Simulation summary

r²SCAN predicts that BaAgF4 (Cmcm, no. 63) has a zz component of the Ag electric-field-gradient tensor in its principal axis system of -4.38 ×10²¹ V/m², an EFG asymmetry parameter η at the Ag site of 0.36, a zz component of the Ba electric-field-gradient tensor in its principal axis system of 11.2 ×10²¹ V/m², an EFG asymmetry parameter η at the Ba site of 0.53, a size of the Ba NMR quadrupolar coupling C_Q of 63.9 MHz and a highest ν_NQR(Ba) of 33.4 MHz.
r²SCAN + SOC gives KNaBi2Ti4O12 (Amm2) a spin splitting of the valence band of 0.00 meV, a conduction-band spin splitting of 22 meV and a conduction-band spin-splitting coefficient α of 0.33 eV Å.
r²SCAN+rVV10 shifted to the HSE06 gap predicts that Rb2Y2PaSe6 (C2/m, no. 12) has a computed absorption edge offset above E_g of 0.03 eV, an optical absorption edge at 10 μm⁻¹ (direct transitions only) of 4.37 eV, an optical absorption coefficient for vertical transitions at a wavelength of 589 nm of 0.00 per μm and a theoretical maximum power conversion efficiency of a 0.5 μm thick solar cell from direct absorption of 13.8 %.
r²SCAN gives ScMg2Cu (I4/mmm, no. 139) a mean atoms-in-molecules (AIM) basin volume for Sc of 14.1 Å3, a mean atoms-in-molecules (AIM) basin volume for Mg of 17.4 Å3 and a mean atoms-in-molecules (AIM) basin volume for Cu of 29.3 Å3.
r²SCAN predicts that MgPd2F8 (C2/m, no. 12) has a m*_h,b of 3.8 m₀, a hole effective mass along the a axis of 4.2 m₀ and a hole effective mass m_h* normal to the (001) plane of 12 m₀.
r²SCAN gives Ga2ZrI6 (R-3, no. 148) a non-SOC r2SCAN band gap of 1.26 eV.
r²SCAN gives the 197Au Mössbauer spectrum of PdPtAuIn (F-43m) a quadrupolar splitting for Au of 0.00 mm/s.
r²SCAN predicts that Nb5Te (Cmmm) has a mean atoms-in-molecules (AIM) basin volume for Nb of 17.4 Å3 and a mean atoms-in-molecules (AIM) basin volume for Te of 23.9 Å3.
r²SCAN+rVV10 predicts that Sn4BiSb (Pmmm, no. 47) has an ε″ (interband, 0.5 eV) of 129, an ε″ (interband, 0.75 eV) of 63, an ε″ (interband, 1 eV) of 40, an ε″ (interband, 1.25 eV) of 24, an ε″ (interband, 1.5 eV) of 21 and an ε″ (interband, 2 eV) of 21.
r²SCAN+U predicts that AgMnAuO4 (Imma, no. 74) has a heat of formation of -0.84 eV per atom.
r²SCAN predicts that La3NiN (Pnma, no. 62) has an ε″ (interband, 3 eV) of 9.5 and an ε″ (interband, 5 eV) of 6.0.
r²SCAN gives SrHg2 (Imma) a shortest Hg–Hg bond length of 2.90 angstrom and a shortest Sr–Hg distance of 3.47 angstrom.